DFT results

Compound  Space group  Case  Functional  Remark  Result
aqueous cleavage of the Si-O bond of Si(OH)3-OSi(OH)3 (a cluster model of SiO2) by water (helped by NH4⁺)  -  extra explicit waters: 3, etchant: 1 M, mechanism: associative  ωB97M-V/SMD//B3LYP-D4  this method missed its lab check  G(reactant complex) − G(separated reactants) at 25 °C 6.7 kJ/mol; relative Gibbs energy of intermediate 1 (adduct, 25 °C, separated reactants = 0) 60.9 kJ/mol; ΔG(IM2) relative to isolated reactants (adduct, T = 25 °C) 82.6 kJ/mol; Gibbs free energy of TS3 (H transfer) relative to the separated reactants at 25 °C 83.7 kJ/mol; Gibbs energy of the third reaction intermediate (adduct) minus the summed Gibbs energies of the individual reactants at 25 °C 73.6 kJ/mol; free energy of the Si–O bond-breaking transition state TS4 relative to the isolated reactants at 25 °C 73.9 kJ/mol
Pt_4 cluster adsorbed on Al(111)  -  before reaction with the surface  r2SCAN+rVV10  this method missed its lab check; a larger cell may hold a lower, longer shape; rests on an intact structure that is metastable against reacting with the surface  energy of the heaped or upright form less the flat-lying form 1.89 eV
fivefold site on the (01-12) surface of GaF3  -  reaction Ga(Me2amd)* + F* + H(Me2amd)(g) → Ga(Me2amd)2* + HF(g) (Me2amd = N,N'-dimethylacetamidinate) at a top Ga atom (originally bonded to 5 F), cell area 2.01 nm²  r2SCAN+rVV10  not checked against measurements; a state may be metastable  reaction energy of the ligand's uptake 0.80 eV
AlF3 adsorbed on Al/Rh-terminated RhAl(110)  -  -  r2SCAN+rVV10//rev-vdW-DF2  the same calculation in rev-vdW-DF2 missed its lab check  ΔE_ads (negative for stable adsorption) -2.29 eV; ΔEf (vs. Al(s), HF(g), H2(g)) -6.08 eV
amorphous InGaZnO4 (cooled at 3 K/ps)  -  O atom (bonded to 2 In and 2 Zn; 3.82 Å from the defect) at interstitial H (charge -1; as H on metal; nearest metals Zn at 1.5 Å, Ga at 2.5 Å, Ga at 2.7 Å, In at 2.9 Å and Ga at 3.0 Å)  r2SCAN meta-GGA  not checked against measurements; a learned potential made the glass; usually not the lowest form at this charge; includes a lasting rearrangement of the glass; without the cell's charged background, about 0.2 eV higher per unit of positive charge; with the core hole its sign may differ  initial-state oxygen 1s core-electron binding energy minus its mean value in the film without defects 0.02 eV; O 1s BE shift (initial state only, same atom, defective minus pristine) 0.21 eV
Mo3Al  Pm-3n  off-center C on Mo's site  r2SCAN + defect scattering theory  not checked against measurements  residual resistivity per atomic percent in the dilute limit 39.0 μΩ cm per at.%
monoclinic arsenic selenide  -  C atom occupying a Se lattice site, 4e position, CN = 2 (As), average neighbour distance 2.41 Å  r2SCAN+rVV10 with HSE06 band edges  a lower state may be missing  ZPL energy for hole capture by the -2 charge state 1.34 eV; relaxation energy E_rel (hole capture, initial charge -2) 0.32 eV; ⟨ħω⟩ (h⁺ capture, initial q = -2) 25 meV; lower bound on the Huang–Rhys factor S for hole capture in charge state -2 12.7; classical hole capture barrier from the configuration coordinate diagram (initial charge -2) 0.80 eV; spectral width of the emission at room temperature (h⁺ capture, initial q = -2) 0.32 eV
Cu4BaAs2  R-3m  geometry optimized at the r²SCAN level  DFT (PBEsol)  -  average Fermi velocity 5.31 ×10⁵ m/s
alpha-quartz silica  -  complex of a C atom occupying a Si lattice site and a C atom occupying a Si lattice site, charge +1, C1 symmetry, local vibrational mode: the highest of 5, mainly a stretch of O-C  r2SCAN meta-GGA  its lab check passed, but had no case like this  harmonic vibrational frequency shift on substituting ¹³C for both ¹²C atoms of the defect -44.5 cm^-1; harmonic isotopic shift on replacing ¹⁶O with ¹⁸O at a site 1.20 Å from the defect's C -33.4 cm^-1
P + Kr system (two neutral atoms in free space)  -  pair energy minus the sum of the isolated-atom energies, lowest state found  scalar-relativistic Hartree-Fock  not checked against measurements  V(r = 1.1 Å) 80.39 eV; V(r = 1.2 Å) 54.87 eV; V(r = 1.3 Å) 37.42 eV; V(r = 1.4 Å) 25.68 eV; V(r = 1.5 Å) 17.86 eV; V(r = 1.6 Å) 12.66 eV
OH-terminated amorphous Al2O3 (7.2 OH nm⁻²)  -  Mo(CO)6 adsorbed on a full inhibitor layer of iodoethane (bound by EtI + H* → C2H5* + HI; 4.5 per nm²), supercell area of 1.11 nm²  transition-state theory on HSE06-D3(BJ)//r2SCAN+rVV10  not checked against measurements; one patch of a glass that a learned potential made; the slab has a lower form; with estimated vibrations  Arrhenius parameter Ea of molecular desorption at 250 °C 0.55 eV; log10 of the molecular desorption rate constant in s⁻¹ at 150 °C 9.8; log10 of the molecular desorption rate constant in s⁻¹ at 250 °C 11.1; log10 of the molecular desorption rate constant in s⁻¹ at 350 °C 12.0
beta-silicon nitride  P63/m  N antisite on the Si site, charge 0, spin 1/2, about C1 symmetry, nucleus: Si with 4 N at 1.71 to 1.79 Å, 2.8 Å from the atom with the most spin  r2SCAN on HSE06 geometries  the isotropic part lacks core polarization  A_iso(²⁹Si) -16.9 MHz; anisotropic ²⁹Si hyperfine constant b (A∥ = a + 2b) -1.74 MHz
strontium-doped HfO2 in the polar Pca2_1 phase, Sr on 3.12% of cation sites with compensating V_O on 1.56% of O sites  -  (001) film, +3% biaxial strain, Hf31SrO63 SQS cell, homogeneous polarization switching via Pbcm with O crossing the cation planes  DFT-LDA  not checked against measurements  activation barrier for ferroelectric switching 152.4 meV per formula unit; E_reversed − E_initial (dopants fixed in place) -0.1 meV per formula unit; spontaneous polarisation along c, taken as half the switched charge 68.9 μC/cm2
elementary step NH2NH* + * → NHNH* + H* on Ru(10-15)  -  -  optB88-vdW//rev-vdW-DF2  not checked against measurements  ΔE_rxn (species adsorbed separately) -0.48 eV
amorphous In-Zn oxide (In:Zn = 2:1)  -  O atom (bonded to 4 In; 2.90 Å from the defect) at an O vacancy (charge 0; the missing O was bonded to 3 In; nearest metals In at 1.6 Å, In at 2.0 Å, In at 2.3 Å, In at 3.6 Å and In at 3.6 Å)  HSE06 on r2SCAN geometries  such values missed their lab check; a learned potential made the glass; it may ionize in a larger cell  oxygen-17 quadrupolar coupling C_Q 2.15 MHz
clean (100) surface of silicon with p(2×2) ordering of buckled dimers  -  F atom (bonded to Si of the surface) of reacted HF (split into F (on Si) and H (on Si)), adsorbate coverage of 0.85 per nm²  PBEsol ΔSCF on r2SCAN+rVV10 geometries  other products may be lower  F 1s XPS binding energy referred to the vacuum level of the surface before adsorption and calibrated to a single measured peak 690.55 eV
Si dangling bond back-bonded to three N atoms near the interface of Si3N4 on the polar faces of GaN  -  1.0 Å into the amorphous Si3N4 from interface 2, the N face, (000-1), of GaN against Si3N4, total charge 0, reaction: Si• + H2 → Si-H + H  r2SCAN meta-GGA  one path at one site in one model; the products have a lower arrangement; only H's modes are counted; not checked against measurements  zero-point vibrational energy (ZPVE) correction to the forward barrier height, with H -0.151 eV; ZPE correction to the forward barrier (D) -0.107 eV; change in reverse barrier height due to zero-point energy, H case -0.059 eV; ZPE(transition state) − ZPE(final state) for deuterium -0.042 eV; ZPE correction to ΔE_rxn with ordinary hydrogen (protium) -0.092 eV; zero-point vibrational energy (ZPVE) correction to the energy of reaction, deuterium case -0.065 eV
BH2N(C(CH3)(NCH3))(CH3) adsorbate on the Rh(111) slab  -  -  rev-vdW-DF2  this method missed its lab check  ΔE_ads (negative for stable adsorption) -2.81 eV; formation energy referenced to gas-phase BH3, NH3, CH4 and H2 0.28 eV
gas-phase reaction GaCl2(NHiPr) → GaCl2 + NHiPr  -  -  ωB97M-V//PBE0-D3(BJ)  not checked against measurements  bond strength as the dissociation enthalpy at T = 298 K 336.4 kJ/mol; Gibbs free energy change of the reaction at 298 K and 1 bar 280 kJ/mol; Gibbs free energy change of the reaction at 500 K and 1 bar 239 kJ/mol; Gibbs free energy change of the reaction at 700 K and 1 bar 198 kJ/mol
Ni2LuSi2  I4/mmm  geometry optimized at the r²SCAN level  PBEsol + Boltzmann transport with a constant relaxation time  the same calculation in r2SCAN missed its lab check on Hall coefficients for a constant mean free path  295 K ordinary Hall coeff. (low field, B along a, − for electrons, + for holes) 1.19 ×10⁻¹⁰ m³/C; low-field ordinary Hall coeff. (295 K, B ∥ c, n-type negative) -1.31 ×10⁻¹⁰ m³/C; orientationally averaged weak-field ordinary Hall coefficient at 295 K 0.355 ×10⁻¹⁰ m³/C
gaseous TiCl3(OSiMe3)  -  name: trichloro(trimethylsiloxo)titanium  binary-encounter-Bethe (BEB) theory on Hartree-Fock orbitals with an ωB97M-V threshold  not checked against measurements; Hartree-Fock's electronic state may differ from DFT's  rate coefficient for ionization by electron impact (Maxwell–Boltzmann distribution, k_BT_e = 2 eV) 3e-16 m³/s; rate coefficient for ionization by electron impact (Maxwell–Boltzmann distribution, k_BT_e = 3 eV) 3.2e-15 m³/s; rate coefficient for ionization by electron impact (Maxwell–Boltzmann distribution, k_BT_e = 5 eV) 2.6e-14 m³/s; rate coefficient for ionization by electron impact (Maxwell–Boltzmann distribution, k_BT_e = 10 eV) 1.5e-13 m³/s
Cu  Fm-3m  Cu vacancy at the extrinsic stacking fault on (111)  r2SCAN meta-GGA  -  ΔV_rel at a site remote from the fault plane -3.8 Å³
CoSi2  Fm-3m  free-standing 0.62 nm diameter [110] nanowire, 9 atoms per repeat, as Co3Si6  RPBE on rescaled r2SCAN geometries  this method missed its lab check on elements' work functions  work function Φ 4.44 eV
gas-phase dissociation Zr(MeCp)(OMe) → Zr(OMe) + MeCp  -  -  r2SCAN-D4//ωB97X-D3(BJ)  not checked against measurements  bond dissociation energy (BDE) at 0 K 4.47 eV
2H-MoS2 (P63/mmc) with Re on 12.5% of the Mo sites (2.3×10²¹ cm⁻³)  -  bulk layered crystal, periodic array of neutral dopants, at the undoped r2SCAN+rVV10 lattice, no spin-orbit coupling  HSE06 on r2SCAN+rVV10 geometries  not checked against measurements  v_doped/v_undoped (band velocity at the Fermi surface, supercell folding corrected) 1.09; spectral weight retained by the unfolded band at EF 83 %; Re-projected weight of the band at EF 15 %; pre-doping band weight on the replaced atom at EF 8.9 %
the reaction Ti(HN(CH3)2)(N(CH3)2)2(NH2)(Cp)* → Ti(N(CH3)2)2(NH2)(Cp)* + HN(CH3)2* on N/Ti-terminated TiN(100)  -  -  optB88-vdW//rev-vdW-DF2  the same calculation in rev-vdW-DF2 missed its lab check  activation energy from the adsorbed reactant 0.02 eV
bare Mo(110)  -  reaction [C4H9O3P]H* + Ru(EtCp)2 → [C4H9O3P]Ru(EtCp)* + EtCpH (Ru(EtCp)2 = bis(ethylcyclopentadienyl)ruthenium) at a full inhibitor layer of butylphosphonic acid (bound by BuPO3H2 → PC4H10O3* + ½ H2; 5.9 per nm²), 1.54 nm² cell, gas at 10 Pa  transition-state theory on optB88-vdW//r2SCAN+rVV10  not checked against measurements; a structure isn't fully relaxed; from a constrained structure, not a true saddle; with estimated vibrations  Arrhenius activation energy of the surface reaction starting from the adsorbed state at 250 °C 7.67 eV; base-10 logarithm of the unimolecular rate constant from the adsorbed state in s⁻¹ at 250 °C -60.9; log10 of the reactive sticking coefficient at 250 °C -73.7
[Ir(NH3)4(H2O)2]³⁺ complex in water  -  geometry: octahedral, multiplicity: 1  ωB97M-V/SMD//B3LYP-D4 with no outer waters  -  lowest Wiberg bond order from Ir to ammonia 0.44; highest Wiberg bond order from Ir to ammonia 0.53; Wiberg bond order between Ir and coordinated water 0.30
gaseous AlCl(NCO)⁻  -  singlet, anion of: chloro(isocyanato)aluminium  ωB97X-D3(BJ)  -  zero-point vibrational energy (ZPVE) 0.381 eV; min. harmonic vib. freq. 45 cm^-1; highest normal-mode frequency (harmonic) 2316 cm^-1
hydroxylated β-Ga2O3(010), with 5.8 terminal OH and 5.8 bridging OH per nm²  -  reaction O-H* + Si2Cl6 → O-Si(SiCl3)Cl2* + HCl (first ligand exchange; SiCl3 = trichlorosilyl), 1.37 nm² cell  ωB97M-V//r2SCAN+rVV10  not checked against measurements  adsorption energy of the reactant before it reacts (negative values mean binding) -1.03 eV; ΔE_rxn from the separated reactants to the separated products -0.98 eV; E_rxn with the gaseous product still adsorbed, relative to the separated reactants -1.24 eV; energy required to desorb the gaseous product 0.26 eV
Cu2BaSb2  P4/nmm  geometry optimized at the r²SCAN level  LAK  -  ρ₀λ product along a (constant mean free path approximation) 15.0 ×10⁻¹⁶ Ω m²; resistivity–mean free path product for transport along c, constant-λ approximation 55.1 ×10⁻¹⁶ Ω m²; resistivity scaling figure of merit ρλ (constant-λ approximation, from orientation-averaged σ) 19.8 ×10⁻¹⁶ Ω m²
non-crystalline In–Ga–Zn oxide with [In]:[Ga]:[Zn] = 5:1:6  -  O atom (bonded to 1 In and 3 Zn; 3.20 Å from the defect) at an O vacancy (charge +2; the missing O was bonded to 1 In, 1 Ga and 1 Zn; nearest metals Zn at 2.4 Å, Ga at 2.7 Å, In at 2.8 Å, Zn at 3.2 Å and Zn at 3.3 Å)  r2SCAN meta-GGA  not checked against measurements; a learned potential made the glass; without the cell's charged background, about 0.2 eV higher per unit of positive charge; with the core hole its sign may differ  initial-state oxygen 1s core-electron binding energy minus its mean value in the film without defects 0.15 eV; O 1s BE shift (initial state only, same atom, defective minus pristine) -0.08 eV